Computed values

At the B3LYP-D4/C-PCM with no outer waters level, aqueous-phase [VCl5(H2O)]− (six-coordinate octahedral, total spin 1/2) shows a shortest bond length from V to Cl of 2.253 Å, a longest bond length from V to Cl of 2.345 Å and a bond length from V to water of 2.200 Å.
According to HSE06 on r2SCAN geometries, an In atom (neighbours O at 2.11, 2.12, 2.17, 2.27 and 2.30 Å; H at 1.98 Å; nearest metal In at 3.18 Å; 1.97 Å from the defect) at an O vacancy holding one H (charge +1; as H on metal; the missing O was bonded to 3 In; nearest metals In at 2.0 Å, In at 2.1 Å, In at 2.4 Å, Ga at 3.1 Å and Zn at 3.3 Å) in non-crystalline In–Ga–Zn oxide with [In]:[Ga]:[Zn] = 2:3:1 (remark: such values missed their lab check, which had only other elements; a learned potential made the glass) has a quadrupole coupling C_Q of ¹¹⁵In of -218 MHz and a field-gradient asymmetry η of 0.67.
According to RPBE, Sn diffusion along the Σ3 (111)[1-10] symmetric tilt grain boundary in fcc Rh (remark: the same calculation in r2SCAN missed its lab check) has a migration barrier of the pair of substitutional Sn and a vacancy on Rh sites (along [1-10]) of 1.62 eV and a migration barrier of the pair of substitutional Sn and a vacancy on Rh sites (along [11-2]) of 1.62 eV.
According to rev-vdW-DF2, an ordered monolayer of the carboxylic acid C19H38O2 (R-COOH → RCOO* + H*, R = octadecyl, H* on a surface anion) on clean rutile GeO2(110) (grafting density 2.8 molecules/nm², 1 per simulation cell) (remark: sensitive to the slab's thickness) has a number of gauche bonds in the tails of 0 per cell, a mean number of bonds to the surface of 2 per molecule and a mean bond length from the molecule's O to the surface's Ge of 2.01 Å.
According to HISS, a Se vacancy with added 2 H near the interface of amorphous Al2O3 on monolayer WSe2 (1.6 Å from interface 1, on the WSe2 monolayer side) (remark: one site in one model; one charge is only metastable; includes a wider rearrangement of the stack; the same calculation in HSE06 missed its lab check) has a transition level above valence band of monolayer WSe2 (-2/-3) of 2.16 eV.
At the ωB97M-V/C-PCM//B3LYP-D4 level, the aqueous cleavage of the Zn-O bond of Zn(OH)(H2O)2-OIn(OH)2(H2O) (a cluster model of an oxide of In, Ga, Zn or Sn, such as IGZO or ITO) by H2O2 (keeping its O-O bond) (1 M etchant, 3 more waters treated explicitly, bond from the metal to the incoming group forms first) (remark: this method missed its lab check; the change with temperature is unreliable; the metal has fewer neighbors than in many solids, so may react far more easily than its film; the metal may hold too few waters; ωB97M-V's barriers on metals are below measured ones; forms with a further bridge, which can be much lower, were left out) shows a log10 of the Eyring rate per bond in s⁻¹ (80 °C, 1 mol/L of etchant) of 8.0.
At the r2SCAN with HSE06 band edges level, a cobalt interstitial defect in antiferroelectric PbZrO3 (remark: a lower state may be missing) shows a zero phonon line (hole capture at charge +1) of 2.21 eV, a relaxation energy (hole capture at charge +1) of 1.26 eV and an emission width at 300 K (hole capture at charge +1) of 0.68 eV.
According to PBEsol ΔSCF on r2SCAN+rVV10 geometries, a C atom (in CO2; bonded to 2 O, and to Si of the surface) of reacted CO2 (inserted into a surface Si-Si bond) on Si(100)-(2×1), with one NH2 and one H on each dimer, and every NH2 on the same side of the row (coverage 0.85 per nm²) (remark: not checked against measurements; other products may be lower; less sure, as electrons probably drifted into a level that the hole pulls down) has a core-level C 1s binding-energy shift (relative to C bonded to 2 O in gaseous CO2) of -5.89 eV.
At the harmonic transition-state theory on optB88-vdW//rev-vdW-DF2 level, the reaction C2H6* → C2H5* + H* on Al/Cu-terminated θ-CuAl2(101) (remark: the same calculation in rev-vdW-DF2 missed its lab check on barriers) shows a log10 of the forward rate constant in s⁻¹ (200 °C) of -4.4, a log10 of the forward rate constant in s⁻¹ (300 °C) of -1.7, a log10 of the forward rate constant in s⁻¹ (400 °C) of 0.2, a log10 of the backward rate constant in s⁻¹ (300 °C, per site at unit coverages) of 0.7 and a log10 of the reaction probability per collision from the gas (300 °C) of -13.3.
At the r2SCAN+rVV10 level, a single F adatom on 4% biaxially tensile-strained freestanding monolayer 2H-MoS2 (remark: depends on the cell's size; not checked against measurements) shows a formation energy when neutral (from F2 gas) of -0.60 eV.
At the rev-vdW-DF2 level, gaseous Ti2(thd)2(OiPr)6 (from the crystal with space group P-1, 1 formula unit per primitive cell, hypothetical packing copied from the Hf analogue, an ordered model of a disordered crystal) shows a dipole moment of 0.00 D, a lowest harmonic wavenumber of 12 cm-1, a mean Ti-O bond length of 1.983 Å and a mean bridged Ti-Ti distance of 3.258 Å.
At the r2SCAN with HSE06 band edges level, a palladium interstitial defect in ferroelectric LiTaO3 (remark: a lower state may be missing; less sure for a partly filled d or f shell; an unsure finite-size correction; a charge may not be stable; the host's gap is unsure; the guest may have taken a host atom's site) shows a transition level above valence band (+4/+3) of 2.42 eV and a transition level below conduction band (+4/+3) of 3.02 eV.
According to hybrid DFT (HSE06), N on O's site next to interstitial H in θ-Al2O3 in C2/m (in its lowest form at each charge) (remark: not checked against measurements) has a relaxation volume (charge 0) of 3.7 Å³, a slope of the formation energy with tensile biaxial strain in the (001) plane (charge 0) of -79 meV/% and a slope of the formation energy with tensile strain under uniaxial stress along [100] (charge 0) of -38 meV/%.
According to r2SCAN+rVV10, the band of the bend of CH bonded to two C and Ru (the 8th highest in wavenumber of 8 such; 2 modes per cell) at the reacting site after the step Ru(chd)(CO)3 → Ru(chd)(CO)2* + CO (chd = 1,3-cyclohexadiene) on α-cristobalite SiO2(101) slab bearing 4.9 single silanols (≡Si-OH) per square nanometer of surface (cell area 1.6 nm²) (remark: such values missed their lab check in r2SCAN+rVV10; the product may have lower forms) has a harmonic wavenumber (intensity-weighted mean) of 849 cm-1 and a harmonic wavenumber with D in place of H of 666 cm-1.
According to LC-ωPBE-D3(BJ)/SMD//B3LYP-D4, Si–C bond breaking by F⁻ in aqueous solution for SiF3–CH2NH2, a cluster model of an unexposed or plasma-treated low-k dielectric film (associative pathway, 3 additional explicit waters, etchant concentration 1 mol/L) (remark: this method missed its lab check) has a Gibbs energy of the reactant complex relative to the separated reactants (25 °C) of 37.8 kJ/mol, a Gibbs energy of the first intermediate relative to the separated reactants (adduct, 25 °C) of -44.4 kJ/mol, a Gibbs energy of the second transition state relative to the separated reactants (Si-F forms, 25 °C) of -11.7 kJ/mol, a Gibbs energy of the second intermediate relative to the separated reactants (adduct, 25 °C) of -34.6 kJ/mol, a Gibbs energy of the third transition state relative to the separated reactants (Si-C breaks and 3 H transfers, 25 °C) of 83.5 kJ/mol and a Gibbs energy of the product complex relative to the separated reactants (25 °C) of -124.9 kJ/mol.
According to HSE06 on r2SCAN geometries, an O atom (bonded to 3 Ga; 2.56 Å from the defect) at an O vacancy (charge +2; the missing O was bonded to 3 Ga; nearest metals Ga at 2.4 Å, Ga at 2.7 Å, Ga at 2.8 Å, Ga at 3.0 Å and Ga at 3.0 Å) in amorphous Ga2O3 (remark: such values missed their lab check; a learned potential made the glass) has a quadrupole coupling C_Q of ¹⁷O of 3.58 MHz.
According to BEEF-vdW on rev-vdW-DF2 geometries, an ordered monolayer of the carboxylic acid C7HF5O2 (R-COOH → RCOO* + ½ H2, R = pentafluorophenyl) on pristine W(110) (grafting density 3.54 molecules/nm², 2 per simulation cell) (remark: this kind of calculation missed its lab check; such changes were mostly too negative; a carboxylate has bent over, and binds through its carbon too) has a change in work function on coating of 0.07 eV.
According to transition-state theory on rev-vdW-DF2//r2SCAN+rVV10, the etch step HF(g) → F (on 1 Zr) + H (on 1 O) (HF splitting its H-F bond, starting over Zr and O) on hydroxylated monoclinic ZrO2(-111) with 2.3 terminal OH, 2.3 bridging OH and 2.3 H2O per nm² (1.33 nm² surface cell) (remark: not checked against measurements) has a log10 of the rate constant of crossing the barrier in s⁻¹ (from the adsorbed state, 25 °C) of 11.6, a log10 of the rate constant of crossing the barrier in s⁻¹ (from the adsorbed state, 250 °C) of 12.0 and a log10 of the rate constant of crossing the barrier in s⁻¹ (from the adsorbed state, 600 °C) of 12.2.
At the PBEsol on rescaled r2SCAN geometries level, fluorine interstitial migration in Ti2AlC in P63/mmc, #194 (remark: not checked against measurements) shows a migration barrier for diffusion within the (001) plane (without zero-point energy) of 1.01 eV and a migration barrier for diffusion within the (001) plane (with zero-point energy from r2SCAN) of 1.01 eV.
According to BEEF-vdW on rev-vdW-DF2 geometries, an ordered monolayer of the thiol C11H24S (R-SH → RS* + H*, R = undecyl, H* on a surface anion) on wurtzite ZnO, clean (10-10) surface (grafting density 3.98 molecules/nm², 2 per simulation cell) (remark: not checked against measurements) has a reaction energy per molecule (from the uncoated surface and the gas, negative if favourable) of -2.28 eV.
According to hybrid DFT (HSE06), fluorine substituting for oxygen in zircon-type ZrSiO4 (charge 0, spin 1/2, about Cs symmetry, nucleus: Zr with 8 O at 2.12 to 2.31 Å, 3.63 Å from the atom with the most spin) (remark: this charge is never the stable one) has a net spin on the atom (in its Voronoi cell) of 0.008 electrons, a net s spin on the atom (in its PAW sphere) of 0.003 electrons and a net d spin on the atom (in its PAW sphere) of 0.006 electrons.
According to hybrid DFT (HSE06), scandium substituting for gallium adjacent to zinc substituting for gallium in wurtzite GaN in P63mc, #186 (charge 0, spin 1/2, about Cs symmetry, nucleus: Sc with 4 N at 2.06 Å, part of the defect, 5.05 Å from the atom with the most spin) (remark: not checked against measurements) has a quadrupole coupling eQVzz/h of ⁴⁵Sc of -4.95 MHz and a field-gradient asymmetry η of 0.52.
According to ωB97M-V/SMD//B3LYP-D4 with no outer waters, the aqueous equilibrium [Hg(C2H5NO2)(OH)]⁺ + C2H4NO2⁻ + H2O ⇌ [Hg(C2H4NO2)2(H2O)2] (ligand, in any protonation state: glycinate) (remark: this method missed its lab check; the method's mean absolute error on like measurements is 9.3 log units) has a log10 of the binding constant at 25 °C of 11.2 and a standard Gibbs energy of reaction at 25 °C of -64.1 kJ/mol.
According to r2SCAN+rVV10, one Pb atom on free-standing monolayer 1T-PtS2 with one S vacancy in the upper face (where it lands from above, in a periodic sheet of 47 atoms) has a highest filled level relative to the vacuum (on the atom's side) of -5.68 eV and a lowest empty level relative to the vacuum (on the atom's side) of -5.04 eV.